First-principles data

α-quartz silicon dioxide (space group P3221), Zr–vacancy defect pair (Zr_Si–V_Si), charge 0, atom: O with 1 Si at 1.60 Å and 1 Zr at 2.07 Å, 1.7 Å from the defect; PBEsol ΔSCF on r2SCAN geometries (remark: such values missed their lab check); EB(O 1s) − EB(O 1s, perfect crystal) -1.88 eV
a-InGaZnO4 obtained at a quenching rate of 270 K ps⁻¹, O atom (neighbours In at 2.03 Å (which has 5 O), In at 2.07 Å (5 O), In at 2.10 Å (6 O); 2.58 Å from the defect) at an O vacancy holding one H (charge +1; as H on metal; the missing O was bonded to 1 In and 3 Zn; nearest metals Zn at 1.9 Å, Zn at 2.3 Å, In at 2.6 Å, Zn at 2.9 Å and Ga at 3.2 Å); LAK ΔSCF on r2SCAN geometries (remark: not checked against measurements; a learned potential made the glass; includes a lasting rearrangement of the glass; without the cell's charged background, about 0.2 eV higher per unit of positive charge); O 1s core-level shift (CLS) from the mean O binding energy in the pristine film -0.72 eV
adsorbate-free Mo(110), O atom (bonded to Ru, and to 3 Mo of the surface; one of 3 alike) of intact adsorbed RuO4, surface concentration Γ = 0.89 nm⁻²; r2SCAN ΔSCF on r2SCAN+rVV10 geometries (remark: not checked against measurements; partly dissociated, with a bond stretched by over 18%; at best metastable, as a reacted form is lower); O 1s XPS chemical shift referenced to O bonded to Ru in the free RuO4 molecule after addition of the adsorbate-free surface's work function -3.82 eV; O 1s BE shift, initial-state part (adsorbate-free surface WF added, reference: O bonded to Ru in gas-phase RuO4) -0.89 eV; final-state term of ΔBE(O 1s) vs. O bonded to Ru in gas-phase RuO4, after adding the work function Φ of the adsorbate-free surface -2.93 eV
SiO2 layer on the (110) surface of silicon, O atom (bonded to 2 Si at 1.61 to 1.64 Å with an angle of 137°; 2.6 Å from the defect's centre; 5.4 Å into the amorphous SiO2 from the interface) at an O vacancy (charge 0; 4.7 Å into the amorphous SiO2 from the interface) in a stack; r2SCAN ΔSCF on HSE06 geometries (remark: atoms' shifts narrowly missed their lab check; one small model of the interface); O 1s binding energy shift with respect to the same atom without the defect -0.31 eV